## pristine Ru(0001), reaction Mo(NMe2)4 → C8H23MoN4* + H* (by C-H scission; Mo(NMe2)4 = tetrakis(dimethylamido)molybdenum), 1.01 nm² supercell
r2SCAN+rVV10 results
remark: crowded by its periodic images
Bader charge of the reacting Ru atom at the transition state: 0.03 e
Bader charge of the reacting C atom at the transition state: 0.21 e
Bader charge of the reacting H atom at the transition state: -0.04 e